DFT results

| crystal | symmetry | case | theory | remark | result |
|---|---|---|---|---|---|
| orthorhombic Hf0.5Zr0.5O2 sandwiched between W(001) electrodes | - | O atom (bonded to 1 Zr at 1.90 Å and 1 W at 1.91 Å with an angle of 142°; 1.7 Å into the orthorhombic Hf0.5Zr0.5O2 from the electrode's outer plane that the polarization points away from) in a stack | LAK ΔSCF on r2SCAN geometries | atoms' shifts narrowly missed their lab check; one small model of the interface; the oxide's binding energies are probably too high | O 1s binding energy relative to the Fermi level, calibrated to one measured line 530.81 eV |
| the aqueous cleavage of the Si-O bond of Si(OH)F2-OSi(OH)3 (a cluster model of SiO2) by HF | - | 3 further explicit waters, etchant at 1 mol/L, associative path | ωB97M-V/SMD//B3LYP-D4 | this method missed its lab check; the change with temperature is unreliable | Gibbs free energy of activation ΔG‡ at 80 °C for the greatest climb from the reactants or any previously reached minimum 43.8 kJ/mol; decadic logarithm of the Eyring–Polanyi rate per bond in s⁻¹ at 80 °C with etchant at 1 mol dm⁻³ 6.4 |
| Y-doped polar orthorhombic Hf0.5Zr0.5O2 (Pca2₁) with Y on 6.25% of cation sites and charge-compensating vacancies on 1.56% of O sites | - | (001) film, in-plane biaxial strain 0%, a single quasi-random Hf15Zr15Y2O63 configuration | LDA | not checked against measurements | tr(ε^S)/3 (static, relative) 22.8; out-of-plane static relative permittivity of the film, strain-clamped 24.2; mean high-frequency relative permittivity 5.24; εaa(0) at fixed strain, a being the long axis 19.9; clamped static relative permittivity along b 24.4; κ along the polar axis c (static, fixed strain) 24.2 |
| rutile TiO2 with 2 Al_Ti and 1 V_O per 12-f.u. cell | - | quasi-random site occupation (one cell), zero-stress geometry | HSE06 on r2SCAN+rVV10 geometries | not checked against measurements | energy relative to 0.833 rutile TiO2 + 0.083 corundum Al2O3 141.1 meV per formula unit |
| a shorted capacitor of polar (Pca21) Hf0.5Zr0.5O2 (001) between Ti-ended TiC(111) electrodes | - | 8 cation planes thick, ordered alloy, rock-salt TiC strained to fit the film, abrupt single-domain model, polarization counted from cubic fluorite, planes counted from the interface that the polarization points away from | r2SCAN+rVV10 | not checked against measurements; the film became distorted at an interface | PDOS of cation plane 7 at the Fermi level 0.082 per eV per cation; PDOS of cation plane 8 at the Fermi level 0.33 per eV per cation |
| yttrium tritelluride (YTe3) | Cmcm | geometry optimized at the r²SCAN level, axis convention a < c < b | r2SCAN with spin–orbit coupling + Boltzmann transport with a constant mean free path | not checked against measurements; without dispersion, so weakly bound layers or chains may lie too far apart | orbital contribution to the transverse MR ratio (3-axis avg., B·λ = 100 T·nm) 1.2 %; orbital contribution to the transverse MR ratio (3-axis avg., B·λ = 1000 T·nm) 73 %; ordinary (orbital) longitudinal magnetoresistance averaged over three axes at a field–mean-free-path product of 100 T nm 0.52 %; ordinary (orbital) longitudinal magnetoresistance averaged over three axes at a field–mean-free-path product of 1000 T nm 11 % |
| gaseous Ge(OH)2 | - | name: dihydroxogermanium | binary-encounter-Bethe (BEB) theory on Hartree-Fock orbitals with an ωB97M-V threshold | not checked against measurements | total ionisation cross section σ_ion for 100 eV electrons 6.46 Å²; total ionisation cross section σ_ion for 200 eV electrons 5.32 Å²; total ionisation cross section σ_ion for 500 eV electrons 3.22 Å²; total ionisation cross section σ_ion for 1000 eV electrons 1.98 Å² |
| amorphous InGaZnO4 | - | Zn atom (bonded to 4 O; to 5 O without the defect; 3.73 Å from the defect) at interstitial H (charge +1; as a hydroxyl; nearest metals Ga at 2.3 Å, In at 2.7 Å, In at 2.8 Å, Ga at 2.8 Å and In at 3.0 Å) | HSE06 on r2SCAN geometries | such values missed their lab check; a learned potential made the glass | ⁶⁷Zn NQCC (C_Q) -31.0 MHz |
| rutile TiO2 with 2 Al_Ti and 1 V_O per 8-f.u. cell | - | lowest arrangement found, (100) film at 0% biaxial strain, space group Cm, the ideal rutile cell's axes | LDA | not checked against measurements | unit-cell edge length a 4.504 Å; lattice parameter b 4.504 Å; cell parameter along the c axis 2.927 Å; V/Z 29.68 Å^3; greatest deviation of any interaxial angle from 90° 1.7 deg |
| the reaction Mo(NH2)I* + H* → Mo(NH2)* + HI* on Mo/N-terminated β-Mo2N(001) | - | - | RPBE//rev-vdW-DF2 | this method puts whole depositions too far uphill; the program warned about an electronic state | ΔE_rxn (species adsorbed separately) 2.57 eV |
| gas-phase dissociative ionization e⁻ + Ge(NMe2)2 → Ge(NMe2)⁺ + NMe2 + 2 e⁻ | - | - | B2GP-PLYP-D3(BJ)//ωB97X-D3(BJ) | not checked against measurements | thermodynamic energy threshold E_thr at 0 K 9.32 eV |
| α-quartz silica | - | complex formed by silicon-site aluminum and an oxygen-site vacancy, charge 0, spin 1/2, about C1 symmetry, nucleus: O with 1 Si at 1.60 Å and 1 Al at 1.69 Å, 3.93 Å from the atom with the most spin | r2SCAN on HSE06 geometries | this charge is never the stable one; in a test radical the isotropic part was over 25% off the all-electron value | isotropic hyperfine interaction with the oxygen-17 nucleus -16.1 MHz; ¹⁷O axial hyperfine parameter b with A∥ = a + 2b -2.63 MHz |